{"compound": "Y2PtAu", "space_group": "P4/mmm", "method": "TM", "remark": "doubtful", "N(E) within ~0.2 eV of EF [states/eV per atom]": 0.718, "mean Fermi velocity ⟨vF⟩ [10⁵ m/s]": 5.282}
{"compound": "TaTi2", "space_group": "Cmmm", "method": "PET-OMat-S (machine-learned potential)", "remark": "without LO-TO splitting", "ω_max(Γ) [1/cm]": 215}
{"compound": "ordered Hf0.5Ti0.5Ge2", "space_group": "Amm2", "system": "ε_biax = -1.2% in the (001) plane", "method": "PET-OMat-S (machine-learned potential)", "V/N [Å^3/atom]": 17.1}
{"compound": "BaSrV2O7", "space_group": "C2", "method": "r²SCAN+D3(BJ)", "static εr": 9.5}
{"compound": "CaCdCu4O6", "space_group": "Pmm2", "method": "PET-OMAD-S (machine-learned potential)", "V/N [Å^3/atom]": 12.0}
{"compound": "monoclinic Y2O3", "system": "+3.38% [100]/[010] shear strain", "observed": "unstrained Y2O3 (cubic, Ia-3): band gap 5.6 eV", "method": "DD-RSH-CAM", "computed bandgap [eV]": 7.02}
{"compound": "Sc2S", "space_group": "P4/nmm", "method": "DFT (PBEsol)", "formation energy from the elements [eV/atom]": -1.33}
{"compound": "ordered KNa0.5Li0.5Te", "space_group": "P-4m2", "method": "DFT (PBEsol)", "remark": "doubtful", "hole effective mass (harmonic mean over directions) [m_0]": 0.650}
{"compound": "PbNi2Sn2O7", "space_group": "I4/mmm", "method": "HSE06 hybrid DFT", "remark": "not the ground state", "lowest optical phonon frequency at Γ (imaginary shown as negative) [1/cm]": -73.87}
{"compound": "MgRuIn", "space_group": "Pmmm", "method": "SCAN", "formation energy from the elements [eV/atom]": -0.13}
{"compound": "AgCdAlS3", "space_group": "Cm", "method": "HSE06 hybrid DFT", "computed minimum vertical band gap [eV]": 2.063}
{"compound": "CoNi2Al", "space_group": "R-3m", "method": "r2SCAN meta-GGA", "lowest optical phonon frequency at Γ (imaginary shown as negative) [1/cm]": 94.41}